## Rb2Au6SnSi (R3m, #160)
TM results
remark: doubtful: the cell and its end members may not have kept one structure
enthalpy of mixing ΔH_mix from the R3m end members RbAu3Si and RbAu3Sn: -9.000 meV/atom